Simulation summary

MoAs2 (C2/m), +4.5% uniaxial strain along [001] by DFT-PBEsol (remark: without LO-TO splitting) → highest zone-center phonon frequency 307 cm-1
t-selenium by r²SCAN+D3(BJ) (remark: without LO-TO splitting) → highest zone-center phonon frequency 234 cm-1; vs lab value: highest zone-centre phonon 237 cm⁻¹ (trigonal selenium, single crystal, A1, Raman)
Cs2Cu2Cl2IBr (Amm2), +4.5% uniaxial strain along [001] by hybrid DFT (HSE06) (remark: without LO-TO splitting) → highest zone-center phonon frequency 227 cm-1
Bi1 O6 Sb1 Sr2 (R-3) by DFT-PBEsol (remark: without LO-TO splitting) → highest zone-center phonon frequency 655 cm-1